First-principles data

M'-type yttrium tantalate | DFT-PBEsol | shortest distance from Ta to another atom: 1.876 Å